First-principles data

compound  case  functional  shortest bond from adsorbate H to surface Ni [Å]
atomic H adsorbed on Ni/Si-terminated NiSi(111) precovered with 7.8 Ni per nm²  1.16 nm² cell  rev-vdW-DF2  1.64